Calculated properties

Task: estimate the RPBE result for Cl occupying Ru sites at a symmetric tilt boundary in CsCl-type RuAl (Σ = 5, boundary plane (310), tilt axis [001]) (1.18 solute atoms per nm²) (remark: not checked against measurements).
Answer: segregation energy from the same sort of site in bulk RuAl (negative if bound) at the most stable site -1.58 eV